Simulation summary

MgNiP2O7 (C2) was studied in r2SCAN+U, where its theoretical density equals 3.66 g/cm³ and its ΔE vs. competing phases equals 7 meV/atom.
TlAlSe2 (I4/mcm) was studied in r2SCAN+rVV10, where its theoretical density equals 6.24 g/cm³, its ΔE vs. competing phases equals -70 meV/atom and its cohesive energy Ec equals 3.75 eV per atom.
Within DFT-r2SCAN, CaMgB4 (P6/mmm) is found to have a theoretical density of 2.76 g/cm³, a ΔE vs. competing phases of 210 meV/atom, a cohesive energy Ec of 4.94 eV per atom and a DOS at EF of 0.28 per eV per atom.
Y3GeS2 (Immm) was studied in DFT-r2SCAN, where its theoretical density equals 4.91 g/cm³, its ΔE vs. competing phases equals -9 meV/atom, its cohesive energy Ec equals 5.64 eV per atom and its DOS at EF equals 0.26 per eV per atom.
BaAlSi (P-6m2) was studied in vdW-DF3-opt2, where its theoretical density equals 3.91 g/cm³, its ΔE vs. competing phases equals -30 meV/atom and its DOS at EF equals 0.54 per eV per atom.
Within DFT-r2SCAN, SrAuHg4 (P-6) is found to have a theoretical density of 11.86 g/cm³, a ΔE vs. competing phases of 52 meV/atom, a cohesive energy Ec of 1.50 eV per atom and a DOS at EF of 0.50 per eV per atom.
SrCdHf2N4 (R-3m) was studied in r2SCAN+rVV10, where its theoretical density equals 9.55 g/cm³, its ΔE vs. competing phases equals 90 meV/atom and its cohesive energy Ec equals 5.83 eV per atom.
Within r2SCAN+rVV10, CaMgSe2 (R-3m) is found to have a theoretical density of 4.02 g/cm³, a ΔE vs. competing phases of 20 meV/atom and a cohesive energy Ec of 4.24 eV per atom.